DFT results

[r2SCAN] Sr2AgF6 (P-1): m_e* (12° from [101]) = 4.7 m0, m_e* (8° from [110]) = 11 m0, m_e* (13° from [11̄1̄]) = 35 m0